Task: estimate the r²SCAN+rVV10 result for tetragonal intermetallic Mn3Pt5 in P4/mmm (remark: not the ground state).
Answer: E_form -0.5 eV/atom

Task: estimate the r2SCAN result for Hf4Ga3Al in Pmm2.
Answer: E_form -0.6 eV/atom

Task: estimate the HSE06 result for tetragonal Ba2MnTeO6 in P4/mmm.
Answer: E_form -2.0 eV/atom

Q: What does HSE06 give for monoclinic intermetallic Ag3Rh3Ni6Al4 in Cm (remark: doubtful: it includes the strain energy of another functional's geometry)?
A: The E_form is -0.3 eV/atom.

Task: estimate the GAM result for tetragonal intermetallic CrCo8 in I4/mmm.
Answer: E_form 0.1 eV/atom

Q: What does LDA give for orthorhombic zinc(II) sulfide in Cmcm (remark: doubtful: it includes the strain energy of another functional's geometry)?
A: The E_form is -0.5 eV/atom.
Measurements on ZnS (zincblende, F-43m) find a formation enthalpy of -206 kJ/mol (298.15 K).

Task: estimate the HSE06+D3(BJ) result for C20H14N2O2 in P-1 (remark: doubtful: it includes the strain energy of another functional's geometry).
Answer: E_form -0.1 eV/atom

Task: estimate the rVV10 result for tetragonal CaBi4O6Br2 in I4/mmm.
Answer: E_form -1.6 eV/atom

Q: What does r2SCAN give for ScSn2TaO6 in Fm-3m?
A: The E_form is -2.4 eV/atom.

Q: What does SevenNet-0 (machine-learned potential) give for rhombohedral PbIn2SnO6 (lead indium tin oxide) in R-3?
A: The E_form is -1.5 eV/atom.

Task: estimate the PET-MAD-S 1.6 (machine-learned potential) result for trigonal In4Al2Sb3As3 in P3m1.
Answer: E_form -0.3 eV/atom

Task: estimate the PET-OMat-S (machine-learned potential) result for trigonal In2Ga3Al3P8 (indium gallium aluminum phosphide) in P3m1.
Answer: E_form -0.4 eV/atom

Task: estimate the vdW-DF-C09 result for SnGeSTe in Pm (remark: doubtful: it includes the strain energy of another functional's geometry).
Answer: E_form -0.3 eV/atom

Q: What does HSE06 give for cubic Ag2HfTeO6 in Fm-3m?
A: The E_form is -1.5 eV/atom.

Q: What does PET-OMat-S (machine-learned potential) give for monoclinic MgCu2SiS2TeSe in Cc?
A: The E_form is -0.4 eV/atom.

Q: What does HSE06 give for GeSbS in C2/m (remark: doubtful: it includes the strain energy of another functional's geometry)?
A: The E_form is -0.1 eV/atom.

Task: estimate the PBEsol result for hexagonal intermetallic Ni2Mo in P6_3/mmc.
Answer: E_form 0.0 eV/atom

Q: What does PBEsol give for tetragonal intermetallic Hf7Mo in I4/mmm?
A: The E_form is 0.1 eV/atom.

Q: What does PBEsol give for tetragonal Cd2Zn2SeTe3 in P-4m2?
A: The E_form is -0.4 eV/atom.

Task: estimate the HSE06 result for orthorhombic Hf2PdC (hafnium palladium carbide) in Cmcm.
Answer: E_form -0.9 eV/atom

Task: estimate the HSE06 result for CsSnBiBr6 in P312.
Answer: E_form -1.1 eV/atom

Task: estimate the r²SCAN+rVV10 result for trigonal Ti2TaSe2Te4 in P3m1.
Answer: E_form -0.7 eV/atom

Q: What does PBEsol give for orthorhombic ScBi2Sb (scandium bismuth antimonide) in Cmc2_1?
A: The E_form is -0.4 eV/atom.

Q: What does r2SCAN give for trigonal PtIr2Si2 (platinum iridium silicide) in P-3m1?
A: The E_form is -0.6 eV/atom.